Computed values

Compound; Space group; Theory; Remark; Calculated Eg [eV]; measured
BST50 (BaSrTi₂O₆); P4/mmm; HSE06; doubtful: the cells may differ in a second way, such as a distortion that only some of them made, so their differences needn't come from the stated change; 3.25; Ba0.5Sr0.5TiO3 (alloy, Pm-3m): optical gap = 3.2 eV (film, spin-coated at 8000 rpm on Si, annealed at 850 C, Tauc plot from reflectance)